[r2SCAN ΔSCF on r2SCAN+rVV10 geometries] Ir(111) (clean surface), surface Ir atom (bonded to H and 9 Ir, and to C of the adsorbate; 0.3 Å above the adsorbate-free surface's top heavy atom) beside the adsorbed product of the step C5H5* → C5H4* + H* (earlier: Cp is adsorbed alone), coverage 0.98 per nm² (remark: its lab check passed, but had no case like this; the product may have lower forms): core-level Ir 4f7/2 binding energy (from the Fermi level, calibrated to one measured line) = 60.60 eV, core-level Ir 4f7/2 binding-energy shift (relative to the substrate's own line) = -0.21 eV, initial-state part of the Ir 4f7/2 shift (relative to the substrate's own line) = -0.35 eV, final-state (screening) part of the Ir 4f7/2 shift (relative to the substrate's own line) = 0.14 eV
[binary-encounter-Bethe (BEB) theory on Hartree-Fock orbitals with an ωB97M-V threshold] gaseous PtCl4, name: platinum tetrachloride (remark: not checked against measurements): total electron-impact ionization cross section at 12 eV = 0.0756 Å², total electron-impact ionization cross section at 15 eV = 1.33 Å²
[r2SCAN+rVV10] ZnSnO3 (amorphous), reaction Sn-O + NH3 → Sn-NH2 + H-O of one molecule with one Sn-O bond, at one 2.04 Å bond picked as typical, with the attacked Sn bonded to 6 O, and the leaving O to 2 Sn and 1 Zn at angles of 127° and 128° to the bond (remark: a learned potential made the glass; other bonds change too; rough, as the saddle's unstable mode wasn't resolved; includes a lasting rearrangement of the glass; a higher saddle may lie on the way): zero-point correction to the transition-state energy (relative to the free gas and the empty glass) = 0.08 eV
[DD-r2SCAN] m-hafnium oxide, Si_Hf–Si_Hf complex, in its lowest form at each charge (remark: the supercell may bias an open shell's anisotropy; not checked against measurements): lowest principal value of the elastic dipole (positive if it expands the crystal) (charge +1, Fermi level at the valence band top) = -16.4 eV, middle principal value of the elastic dipole (positive if it expands the crystal) (charge +1, Fermi level at the valence band top) = -4.4 eV, highest principal value of the elastic dipole (positive if it expands the crystal) (charge +1, Fermi level at the valence band top) = 2.9 eV
[DD-PBE0 on HSE06 geometries] wurtzite GaN (P63mc), Ge on Ga's site next to a vacancy of N, charge +1, spin 1/2, about C3v symmetry, nucleus: Ga with 4 N at 1.94 to 1.97 Å, 3.18 Å from the atom with the most spin, mean of 6 alike: quadrupole coupling eQVzz/h of ⁶⁹Ga = 8.23 MHz, net spin on the atom (in its Voronoi cell) = 0.001 electrons
[r2SCAN-D4//ωB97X-D3(BJ)] protolytic cleavage of a ligand from Al(CH3)2Cl by (CH3)2NNH2 yielding Al(CH3N(CH3)NH)(CH3)Cl and CH4 in the gas phase (remark: the same calculation in ωB97M-V missed its lab check on activation energies): activation enthalpy at 298 K (from separated reactants, singlet path) = -11.0 kJ/mol
[rev-vdW-DF2] ScCp3 adsorbed on Al/Sc-terminated Al3Sc(111) precovered with 2.5 (Cp) per nm², 2.03 nm² cell (remark: the surface itself rearranges; an adsorbed state may be short-lived): net Bader charge on the adsorbate = -0.17 e, work function change on adsorption = -0.64 eV, highest harmonic wavenumber of the adsorbate = 3196 cm-1
[DD-PBE0 on HSE06 geometries] ordered Hf0.5Zr0.5O2 (No. 7), Y_Hf–Mg_Hf complex, polar orthorhombic phase, Hf and Zr in alternate (001) planes, charge 0, spin 1/2, about C1 symmetry, nucleus: Y with 7 O at 2.14 to 3.00 Å, part of the defect, 4.48 Å from the atom with the most spin (remark: a lower, rearranged state exists): net spin on the atom (in its Voronoi cell) = 0.000 electrons
[r2SCAN+rVV10//rev-vdW-DF2] Si2Cl6* → 2 SiCl3* at the Co/Si-terminated CoSi(100) surface covered beforehand by 2.6 CH2CHCH2 per square nanometre, 1.17 nm² cell (remark: the same calculation in rev-vdW-DF2 missed its lab check on clean surfaces' barriers; the slab's lower magnetic state isn't used): energy of the transition state relative to the gas-phase reactant = 0.06 eV, energy of the transition state less that on the clean surface, both relative to the gas = 1.57 eV
[ωB97M-V//ωB97X-D3(BJ)] gas-phase dissociation Mg(OH)(hfac)⁻ → Mg(OH)⁻ + hfac, hfac: hexafluoroacetylacetonato (remark: not checked against measurements): dissociation energy at 0 K = 6.18 eV
[rev-vdW-DF2 with HSE06 band edges] ordered Ga0.25Al0.75P (No. 215), Hf_Ga, an ordered alloy, with the pure elements as reservoirs (remark: not checked against measurements): formation energy with Fermi level in mid gap = 0.46 eV, most stable charge with Fermi level in mid gap = 1 e
[rev-vdW-DF2] SiH2Cl adsorbed on Si-terminated Mo3Si(110) precovered with 17.0 O per nm², 1.35 nm² cell (remark: the surface itself rearranges; the layer rearranges into a lower form than its reference; the layer has a lower arrangement that the search missed; the search may have missed a lower arrangement of the layer; may include a further rebuilding of the surface): shortest bond from adsorbate Si to surface Si = 2.44 Å, shortest bond from adsorbate Cl to surface Si = 2.28 Å, Si-H bond length within the adsorbate = 1.49 Å, Si-Cl bond length within the adsorbate = 2.26 Å
[HSE06 on r2SCAN geometries] GaAs (F-43m) with Tl on 3.12% of the Ga sites (6.9×10²⁰ cm⁻³), periodic array of neutral dopants, at the undoped r2SCAN lattice, no spin-orbit coupling (remark: not checked against measurements): band velocity relative to the undoped band's (corrected for the array's band folding, conduction band, at the level that one electron per dopant would reach) = 1, spectral weight kept by the unfolded band (conduction band, at the level that one electron per dopant would reach) = 98 %, share of the band on Tl (conduction band, at the level that one electron per dopant would reach) = 3.2 %, share of the band on the replaced atom before doping (conduction band, at the level that one electron per dopant would reach) = 1.9 %
[r2SCAN] a-InGaO (In:Ga = 3:1), O atom (bonded to 4 In; 2.61 Å from the defect) at an O vacancy holding two H (charge 0; as two H on metals; the missing O was bonded to 4 In; nearest metals In at 2.2 Å, In at 2.2 Å, In at 2.2 Å, In at 2.4 Å and In at 3.7 Å) (remark: such values missed their lab check; a learned potential made the glass): quadrupole coupling C_Q of ¹⁷O = -3.15 MHz, field-gradient asymmetry η = 0.57
[r2SCAN+rVV10 on r2SCAN geometries] initially clean Ge(100)-p(2×2) (asymmetric dimers) with 3.1 HCl/nm² added, recoil ejection of Cl from the surface, kick along the outward normal to the Cl atom, which has 1 Cl-Ge bond to the surface and is outermost, 1.28 nm² cell at 0 K (remark: the same calculation in r2SCAN missed its lab check on differences between elements' cohesive energies): frozen-atom removal energy (to take neutral Cl far away with every atom frozen) = 3.72 eV
[ωB97M-V//r2SCAN+rVV10] α-cristobalite SiO2(101) with 4.9 single silanols per nm², reaction O-GaCl2* + Sb(SiMe3)3 → O-GaCl(Sb(SiMe3)2)* + SiMe3Cl (ligand swap with a co-reactant; following O-H* + GaCl3 → O-GaCl2* + HCl; the grafted Ga is bonded to one O and one OH of the surface), 1.63 nm² cell (remark: not checked against measurements): adsorption energy before reaction (negative if bound) = -1.50 eV, reaction energy (from the separated reactants to the separated products) = -0.61 eV, reaction energy (from the separated reactants to the separated products, at the best site found) = -1.06 eV, reaction energy (from the separated reactants to the adsorbed products, before desorption) = -1.37 eV, desorption energy of the gaseous product = 0.76 eV
[r2SCAN] Ru (P63/mmc), Al-Ti pair (Al on Ru's site and Ti on Ru's site), 96-site supercell, 2.79 Å apart, on lattice sites 2.71 Å apart, sharing 4 host neighbours: change in the relaxation volume on pairing = 0.2 Å³, largest displacement of a host atom = 0.04 Å, Bader charge of Al = 1.92 e, shortest Al-Ru distance = 2.64 Å, displacement of Al off the lattice site = 0.06 Å, Bader charge of Ti = 1.41 e
[r2SCAN+rVV10 with HSE06 band edges] ordered Ga0.5Al0.5Sb (No. 115), C_Ga, an ordered alloy (remark: spin-orbit coupling matters here, and is left out; this method missed its lab check): transition level above valence band (0/-1) = 0.89 eV, transition level below conduction band (0/-1) = 0.20 eV
[r2SCAN with half a core hole] a-GaZnO (Ga:Zn = 2:1), O atom (neighbours Ga at 1.90 Å (which has 4 O), Ga at 1.94 Å (4 O), Zn at 2.00 Å (4 O); 1.95 Å from the defect) at an O vacancy (charge +2; the missing O was bonded to 2 Ga and 1 Zn; nearest metals Zn at 1.8 Å, Ga at 2.1 Å, Ga at 2.6 Å, Zn at 3.0 Å and Ga at 3.3 Å), 1 eV broadening, energy scale calibrated to ZnO's measured peak (remark: not checked against measurements; a learned potential made the glass): peak cross-section of the O K-edge absorption (1st of 3 peaks) = 1.58 Mb, peak cross-section of the O K-edge absorption (2nd of 3 peaks) = 0.92 Mb, peak cross-section of the O K-edge absorption (3rd of 3 peaks) = 0.51 Mb
[r2SCAN on HSE06 geometries] rutile TiO2 (P42/mnm), Mg on Ti's site next to a vacancy of O, charge -1, spin 1/2, about C1 symmetry, nucleus: O with 3 Ti at 1.88 to 2.04 Å, 2.04 Å from the atom with the most spin, mean of 2 alike (remark: the sign means little, as η is near 1): quadrupole coupling eQVzz/h of ¹⁷O = 1.13 MHz
[RPBE//rev-vdW-DF2] reaction Zr(N(CH3)2)3Cp(g) + 2 [Al(N(CH3)2)3]2(g) → ZrAl3(s) + AlCp(g) + 15 CH3NCH2(g) + 15/2 H2(g) (remark: this method missed its lab check, putting depositions too far uphill): electronic reaction energy = 19.55 eV, reaction free energy with each gas at 1 bar (200 °C) = 1.67 eV, reaction free energy with each gas at 1 bar (300 °C) = -1.47 eV, reaction free energy with each gas at 1 bar (400 °C) = -4.62 eV
[r2SCAN on r2SCAN+rVV10 geometries] a free-standing (0001) film of 7 cation layers cut from wurtzite (P63mc) ZnO, 2×2 cell, with 2 × (OH⁻ added on the positive face and H⁺ added on the negative face), doped with 1 Mg for Zn per 36 Å² cell, dopants in the outermost cation layer at the polarization's positive face (remark: the same calculation in r2SCAN+rVV10 missed its lab check): segregation energy from the film's middle (negative if favorable) = -0.255 eV per Mg
[rev-vdW-DF2//r2SCAN+rVV10] ScF3(100) at its fivefold site, reaction Sc* + 3 F* + 3 HNMe2(g) → Sc vacancy + Sc(NMe2)3(g) + 3 HF(g) at a top Sc atom (originally bonded to 5 F), 1.62 nm² cell (remark: r2SCAN+rVV10 missed its lab check on which materials etch; includes a rearrangement of the surface; the vacancy's form may be peculiar to r2SCAN+rVV10): overall reaction energy per atom removed = 9.00 eV
[ωB97M-V/C-PCM//B3LYP-D4] Si-N cleavage reaction in the SiN_x wet etch by aqueous HF (model cluster SiF3-NHSiF3), 3 further explicit waters, etchant at 1 mol/L, associative path (remark: this method missed its lab check; ωB97M-V's Si-N barriers are far below those from measured etch rates): Gibbs energy barrier at 25 °C (largest rise from the reactants or any minimum reached first) = 31.7 kJ/mol, log10 of the Eyring rate per bond in s⁻¹ (25 °C, 1 mol/L of etchant) = 7.2
[RPBE on r2SCAN geometries] Bi atom dissolved interstitially in amorphous W39Si23N38, relaxed from the largest voids, mean over sites (remark: not checked against measurements; a learned potential made the glass; an estimate, as the glass settled further at some sites; the glass settled further at some sites): solution energy (against bulk Bi) = 2.27 eV
[LC-ωPBE-D3(BJ)/SMD//B3LYP-D4] H3O⁺-assisted cleavage of the Sn–O bond by HF in water for the Sn(OH)-OSnOH cluster model of SnO, 3 further explicit waters, etchant at 1 mol/L, its parts already together, a path on which the metal first binds the new group (remark: this method missed its lab check; the change with temperature is unreliable; rough, as its top isn't a saddle; the metal has fewer neighbors than in many solids, so may react far more easily than its film; the metal may hold too few waters; ωB97M-V's barriers on metals are below measured ones; forms with a further bridge, which can be much lower, were left out): log10 of the Eyring rate per bond in s⁻¹ (80 °C, 1 mol/L of preassociated etchant) = 7.1
[rev-vdW-DF2] NbF5 adsorbed on Si-terminated NbSi2(10-12) precovered with 3.3 N(CH3)2 per nm², 1.53 nm² cell (remark: this method missed its lab check on clean surfaces; the surface itself rearranges; an adsorbed state may be short-lived; the search may have missed a lower arrangement of the layer): adsorption energy (negative if bound) = -0.89 eV
[r2SCAN+rVV10] cluster of 3 Sb atoms on the bare NiAl(110) surface, lowest flat-lying form: shortest Sb-Sb distance within the cluster = 3.09 Å, shortest distance to a surface Ni atom = 2.55 Å, net Bader charge on the cluster = -0.87 e, net Hirshfeld spin moment on the cluster = 0.0 μB, adhesion energy against the free cluster frozen in this shape (positive if bound) = 8.84 eV
[r2SCAN] heavily iodine-doped ZnSe (F-43m, 1.4×10²¹ dopant atoms/cm³ on 6.25% of the selenium sites), periodic array of neutral dopants, at the undoped r2SCAN lattice (remark: the same calculation in HSE06 missed its lab check): change from spin-orbit coupling in the optical effective mass (undoped host with as many electrons in rigid bands) = 0.0 %
[r2SCAN+rVV10 with HSE06 band edges + a hydrogenic model with r2SCAN's band mass] cadmoselite (cadmium selenide), Ag_i, in the growth that favours it most, with chemical potentials relative to the elements of 0 eV for Ag (remark: a lower state may be missing; not checked against measurements): formation energy with Fermi level at valence band top (charge 0) = 1.33 eV
[HSE06 on r2SCAN geometries] a-GaZnO (Ga:Zn = 5:1), O atom (bonded to 3 Ga; 3.08 Å from the defect) at interstitial H (charge -1; as H on metal; nearest metals Ga at 1.6 Å, Ga at 2.1 Å, Ga at 2.5 Å, Ga at 3.0 Å and Ga at 3.7 Å) (remark: such values missed their lab check; a learned potential made the glass; usually not the lowest form at this charge; includes a lasting rearrangement of the glass): quadrupole coupling C_Q of ¹⁷O = 6.10 MHz
[ωB97M-V/SMD//B3LYP-D4 with no outer waters] aqueous [Pt(C2H8N2)(OH)4], octahedral, singlet, ligand bound by 2 amine N; ligand, in any protonation state: ethylenediamine: HOMO energy = -9.491 eV, LUMO energy (may be a diffuse state) = 0.755 eV, continuum solvation energy = -166.6 kJ/mol, dipole moment = 11.96 D